Crystal & Space group & Functional & Result \\
\hline
Ba2ZrPdO6 & #225 & PBEsol & G_VRH 96.11 GPa; Young's modulus (Voigt–Reuss–Hill average) 242.0 GPa; elastic constant C11 330.1 GPa; elastic constant C12 85.93 GPa; elastic constant C44 81.84 GPa \\
Cd4HgSSe4 & R3m & PET-OMat-S (machine-learned potential) & G_VRH 15.28 GPa; Young's modulus (Voigt–Reuss–Hill average) 41.20 GPa; elastic constant C11 70.33 GPa; elastic constant C12 34.65 GPa; elastic constant C13 30.30 GPa; elastic constant C33 75.14 GPa \\
Ga7AlSb8 & R3m & PBEsol & G_VRH 30.41 GPa; Young's modulus (Voigt–Reuss–Hill average) 76.21 GPa; elastic constant C11 96.55 GPa; elastic constant C12 31.31 GPa; elastic constant C13 26.23 GPa; elastic constant C33 102.5 GPa \\
Ga3AlP2Sb2 & #160 & PBEsol & G_VRH 35.42 GPa; Young's modulus (Voigt–Reuss–Hill average) 89.50 GPa; elastic constant C11 112.3 GPa; elastic constant C12 39.58 GPa; elastic constant C13 32.94 GPa; elastic constant C33 132.5 GPa \\
Al2BAs3 & #119 & PBEsol & G_VRH 49.40 GPa; Young's modulus (Voigt–Reuss–Hill average) 124.4 GPa; elastic constant C11 158.4 GPa; elastic constant C12 30.60 GPa; elastic constant C13 60.59 GPa \\
La2Rh4Zn5In & Cmmm & PET-OMat-S (machine-learned potential) & G_VRH 36.38 GPa; Young's modulus (Voigt–Reuss–Hill average) 97.15 GPa; highest Γ-point phonon frequency of the simulation cell 247.2 cm-1; Poisson's ratio from the Hill-averaged bulk and shear moduli 0.335; vL (polycrystal) 4.171 km/s; S-wave velocity of the polycrystalline material 2.078 km/s \\
ilmenite magnesium titanate & - & PBEsol & G_VRH 88.80 GPa; Young's modulus (Voigt–Reuss–Hill average) 227.4 GPa; elastic constant C11 328.9 GPa; elastic constant C12 143.3 GPa; elastic constant C13 90.83 GPa; elastic constant C33 267.3 GPa \\
CsRb3Au2HCl & #6 & PBEsol & G_VRH 5.72 GPa; Young's modulus (Voigt–Reuss–Hill average) 14.77 GPa; highest Γ-point phonon frequency of the simulation cell 467.8 cm-1; Cs4Au2HCl–Rb4Au2HCl mixing energy (P2/m endmembers as reference) 0.676 meV/atom; Poisson's ratio from the Hill-averaged bulk and shear moduli 0.291; vL (polycrystal) 2.050 km/s \\
WPt4 & I4/m & PET-OMat-S (machine-learned potential) & G_VRH 96.41 GPa; Young's modulus (Voigt–Reuss–Hill average) 257.6 GPa; elastic constant C11 366.6 GPa; elastic constant C12 190.7 GPa; elastic constant C13 222.1 GPa; elastic constant C33 353.4 GPa \\
Cd6S5Se & P-3m1 & MACE-MPA-0 (machine-learned potential) & G_VRH 29.59 GPa; Young's modulus (Voigt–Reuss–Hill average) 77.59 GPa; elastic constant C11 106.7 GPa; elastic constant C12 48.44 GPa; elastic constant C13 49.51 GPa; elastic constant C33 107.2 GPa \\
Sr2Fe2OS2H2 & #139 & HSE06 & G_VRH 40.58 GPa; Young's modulus (Voigt–Reuss–Hill average) 100.9 GPa; elastic constant C11 154.9 GPa; elastic constant C12 64.36 GPa; elastic constant C13 35.65 GPa; elastic constant C33 69.29 GPa \\
Ca2Mg3Au & R-3m & SevenNet-l3i5 (machine-learned potential) & G_VRH 13.31 GPa; Young's modulus (Voigt–Reuss–Hill average) 35.63 GPa; elastic constant C11 54.16 GPa; elastic constant C12 30.28 GPa; elastic constant C13 25.36 GPa; elastic constant C33 60.47 GPa \\
Cs2SrCdBr6 & #225 & PET-MAD-S 1.6 (machine-learned potential) & G_VRH 9.82 GPa; Young's modulus (Voigt–Reuss–Hill average) 25.65 GPa; elastic constant C11 42.36 GPa; elastic constant C12 12.01 GPa; elastic constant C44 7.28 GPa; Poisson's ratio from the Hill-averaged bulk and shear moduli 0.307 \\
Zr2In2N & #166 & MACE-MPA-0 (machine-learned potential) & G_VRH 45.22 GPa; Young's modulus (Voigt–Reuss–Hill average) 119.1 GPa; elastic constant C11 180.5 GPa; elastic constant C12 63.76 GPa; elastic constant C13 69.79 GPa; elastic constant C33 214.4 GPa \\
PbZnS2 & #166 & LDA & G_VRH 28.87 GPa; Young's modulus (Voigt–Reuss–Hill average) 77.60 GPa; elastic constant C11 111.9 GPa; elastic constant C12 68.94 GPa; elastic constant C13 63.68 GPa; elastic constant C33 130.3 GPa \\
Bi4Se4I3Br & #8 & PET-OMat-S+D3(BJ) (machine-learned potential) & G_VRH 7.91 GPa; Young's modulus (Voigt–Reuss–Hill average) 20.63 GPa; highest Γ-point phonon frequency of the simulation cell 177.2 cm-1; BiSeI–BiSeBr mixing energy (P21/m endmembers as reference) 1.549 meV/atom; Poisson's ratio from the Hill-averaged bulk and shear moduli 0.304 \\
Cs2KRbCa4Sb4 & #107 & PET-OMat-S (machine-learned potential) & G_VRH 8.49 GPa; Young's modulus (Voigt–Reuss–Hill average) 21.89 GPa; highest Γ-point phonon frequency of the simulation cell 215.4 cm-1; CsRbCa2Sb2–CsKCa2Sb2 mixing energy (P4mm endmembers as reference) 0.207 meV/atom; Poisson's ratio from the Hill-averaged bulk and shear moduli 0.289; vL (polycrystal) 2.912 km/s \\
PtAg2Cu & #65 & PET-OMat-S (machine-learned potential) & G_VRH 38.77 GPa; Young's modulus (Voigt–Reuss–Hill average) 106.1 GPa; Poisson's ratio from the Hill-averaged bulk and shear moduli 0.368; vL (polycrystal) 3.860 km/s; S-wave velocity of the polycrystalline material 1.762 km/s; Debye temperature from elastic constants 235.8 K \\
Ra2ZnWO6 & #225 & PET-MAD-S 1.6 (machine-learned potential) & G_VRH 49.40 GPa; Young's modulus (Voigt–Reuss–Hill average) 125.8 GPa; elastic constant C11 126.7 GPa; elastic constant C12 75.59 GPa; elastic constant C44 76.60 GPa; Poisson's ratio from the Hill-averaged bulk and shear moduli 0.274 \\
TaMoW6 & #65 & PET-OMat-S (machine-learned potential) & G_VRH 120.1 GPa; Young's modulus (Voigt–Reuss–Hill average) 314.7 GPa; Poisson's ratio from the Hill-averaged bulk and shear moduli 0.310; vL (polycrystal) 4.987 km/s; S-wave velocity of the polycrystalline material 2.617 km/s; Debye temperature from elastic constants 343.4 K \\
HfTiZnCu & #99 & PET-OMat-S (machine-learned potential) & G_VRH 40.50 GPa; Young's modulus (Voigt–Reuss–Hill average) 108.2 GPa; elastic constant C11 159.6 GPa; elastic constant C12 71.27 GPa; elastic constant C13 104.1 GPa; elastic constant C33 114.3 GPa \\
CsRbK2S2 & P4mm & PET-MAD-S 1.6 (machine-learned potential) & G_VRH 7.22 GPa; Young's modulus (Voigt–Reuss–Hill average) 19.06 GPa; elastic constant C11 31.72 GPa; elastic constant C12 4.62 GPa; elastic constant C13 13.86 GPa; elastic constant C33 31.63 GPa \\
AgBO2 (silver metaborate) & #12 & MACE-MPA-0 (machine-learned potential) & G_VRH 20.86 GPa; Young's modulus (Voigt–Reuss–Hill average) 55.42 GPa; Poisson's ratio from the Hill-averaged bulk and shear moduli 0.329; vL (polycrystal) 4.178 km/s; S-wave velocity of the polycrystalline material 2.111 km/s; Debye temperature from elastic constants 296.9 K \\
ZnCdAl4O8 & #12 & MACE-MPA-0 (machine-learned potential) & G_VRH 84.64 GPa; Young's modulus (Voigt–Reuss–Hill average) 220.5 GPa; highest Γ-point phonon frequency of the simulation cell 704.3 cm-1; Poisson's ratio from the Hill-averaged bulk and shear moduli 0.302; vL (polycrystal) 7.954 km/s; S-wave velocity of the polycrystalline material 4.233 km/s \\